Simulation summary

[HSE06] Sr3RuFe2O9 (P-3m1), +1% biaxial strain in the (11-20) plane, other dimensions held: magnetic moment = 0.80 μB/atom
[r²SCAN] ordered Cr2Al0.5Ga0.5 (Cmmm): reflectance at 589 nm = 56.05 %, refractive index at 589 nm = 4.672, extinction coefficient at 589 nm = 3.218, refractive index at 193 nm = 1.907, extinction coefficient at 193 nm = 1.964
[LDA] Sr2FeMoSe6 (Fm-3m) (remark: doubtful: it includes the strain energy of another functional's geometry): formation energy = -0.72 eV/atom
[TPSS] Ca3SnHf2O9 (P4/mmm), under an applied pressure of 1.5 GPa: theoretical band gap = 3.42 eV